At the r²SCAN level, DyPdBi (space group F-43m) shows a mass per unit volume of 10.69 g/cm³ and an energy relative to competing phases of -148 meV/atom.
According to r2SCAN+rVV10, Y6B7F6 (space group Amm2) (no spin) has a mass per unit volume of 4.76 g/cm³, an energy of cohesion of 6.21 eV/atom and a density of states at the Fermi level of 0.217 per eV per atom.
At the r²SCAN level, ScMgIn (space group P-62m) shows a mass per unit volume of 4.46 g/cm³, an energy relative to competing phases of 18 meV/atom, an energy of cohesion of 3.08 eV/atom and a density of states at the Fermi level of 0.17 per eV per atom.
According to r²SCAN, Tl2BaMo2O8 (space group R-3m) has a mass per unit volume of 6.15 g/cm³, an energy relative to competing phases of 12 meV/atom and an energy of cohesion of 5.26 eV/atom.